| crystal | symmetry | system | functional | surface energy per unit area [J/m2] |
|---|---|---|---|---|
| tetragonal TaNb₂Mn₃ (1 0 0) surface | P4/mmm | outermost layer half a plane of Mn, subsurface TaNb₂ | r2SCAN | 3.56 |